First-principles data

Formula  System  Functional  Remark  Core-level O 1s binding-energy shift (relative to its element's mean in the defect-free film) [eV]
low-density a-InGaZnO4 model with ρ = 4.75 g·cm⁻³  O atom (neighbours Ga at 1.84 Å (which has 5 O), Zn at 1.88 Å (4 O), In at 2.09 Å (5 O); 2.75 Å from the defect) at interstitial H (charge -1; as H on metal; nearest metals In at 1.9 Å, In at 1.9 Å, Ga at 3.2 Å, Ga at 3.2 Å and Zn at 3.3 Å)  r²SCAN ΔSCF  not checked against measurements; a learned potential made the glass; usually not the lowest form at this charge; includes a lasting rearrangement of the glass; without the cell's charged background, about 0.2 eV higher per unit of positive charge  -0.77